Simulation summary

compound & space group & case & functional & remark & substitution energy [eV] \\
\hline
LTO lanthanum cuprate & - & La-site K (K$_{La}$), 1-in-8 replacement & DFT (r2SCAN) & - & 5.52 \\
AgLa$_{5}$Pb$_{3}$ & P6$_{3}$/mcm & La-site Sr (Sr$_{La}$) (14-fold site), 1-in-20 replacement & DFT (r2SCAN) & - & 0.07 \\
AgCd$_{2}$GaS$_{2}$Se$_{2}$ & Cm & Se-site Bi (Bi$_{Se}$) (next to 3 Cd and 1 Ga), 1-in-8 replacement & SOGGA & doubtful: it includes the strain energy of another functional's geometry & 2.17 \\
tetradymite-type Sb$_{2}$SeTe$_{2}$ & - & Se-site As (As$_{Se}$), 1-in-13 replacement & rVV10 & - & 1.10 \\
Cd$_{3}$Mg$_{3}$S$_{2}$Te$_{4}$ & P1 & S-site P (P$_{S}$) (next to 2 Cd and 2 Mg), 1-in-6 replacement & MACE-MPA-0 (machine-learned potential) & - & 1.55 \\
AgInTe2 & I-42d & Y substituting for Ag, 1 in 8 & DFT (r2SCAN) & doubtful & -0.75 \\
spinel germanium nitride & - & Ge-site Re (Re$_{Ge}$) (6-fold site), 1-in-12 replacement & DFT-PBEsol & - & 1.86 \\
B$_{4}$Co$_{4}$Fe$_{3}$Ni & Cm & Fe-site Ru (Ru$_{Fe}$) (next to 4 B, 5 Co, 3 Fe and 3 Ni), 1-in-9 replacement & DFT (LDA) & doubtful: it includes the strain energy of another functional's geometry & 0.87 \\
InPSZn & R3m & Zn-site Ag (Ag$_{Zn}$), 1-in-7 replacement & DFT (LDA) & doubtful: it includes the strain energy of another functional's geometry & 1.52 \\
Bi$_{3}$In$_{3}$Se$_{8}$ & R$\bar{3}$m & Bi-site Te (Te$_{Bi}$), 1-in-6 replacement & DFT (r2SCAN) & - & 1.51 \\
ZrCuGe & I4/mmm & In substituting for Ge, 1 in 10 & PET-MAD-S 1.6 (machine-learned potential) & - & 1.43 \\
Ca$_{5}$S$_{6}$Sr & C2/m & S-site Bi (Bi$_{S}$) (site 1 of 2), 1-in-18 replacement & hybrid DFT (HSE06) & - & 4.89 \\